Computed values

gas-phase dissociative ionization e⁻ + SnEt2Cl → SnEt2⁺ + Cl + 2 e⁻ / PBE0-D3(BJ)//ωB97X-D3(BJ) (remark: not checked against measurements) / thermochemical threshold energy at 0 K 10.41 eV
gas-phase ion-pair formation e⁻ + TiCl3(OiPr) → TiCl3⁻ + OiPr⁺ (rearranged) + e⁻ / B2GP-PLYP-D3(BJ)//ωB97X-D3(BJ) (remark: not checked against measurements) / thermochemical threshold energy at 0 K 8.04 eV
gas-phase dissociative ionization e⁻ + InMe2(GeH3) → InMe2 + GeH3⁺ + 2 e⁻ / r²SCAN-D4//ωB97X-D3(BJ) (remark: not checked against measurements) / thermochemical threshold energy at 0 K 10.62 eV
the gas-phase ion-pair formation e⁻ + IrOF2 → IrOF⁺ + F⁻ + e⁻ / ωB97M-V//ωB97X-D3(BJ) (remark: not checked against measurements) / thermochemical threshold energy at 0 K 10.50 eV
the gas-phase dissociative electron attachment e⁻ + InMe(nBu) → InMe⁻ + nBu / PBE0-D3(BJ)//ωB97X-D3(BJ) (remark: not checked against measurements) / thermochemical threshold energy at 0 K 0.70 eV
gas-phase dissociative electron attachment e⁻ + BiMe → Bi + CH3⁻ / PBE0-D3(BJ)//ωB97X-D3(BJ) (remark: not checked against measurements) / thermochemical threshold energy at 0 K 1.88 eV
gas-phase dissociative electron attachment e⁻ + ZrF4(NCMe) → ZrF3(NCMe) + F⁻, NCMe: acetonitrile / r²SCAN-D4//ωB97X-D3(BJ) (remark: not checked against measurements) / thermochemical threshold energy at 0 K 3.38 eV
gas-phase dissociative ionization e⁻ + TaCl(NMe2) → TaCl + NMe2⁺ + 2 e⁻ / ωB97M-V//ωB97X-D3(BJ) (remark: not checked against measurements; a ground state's spin is unsure; spin-contaminated; the ion is taken intact, though it has a lower isomer) / thermochemical threshold energy at 0 K 13.00 eV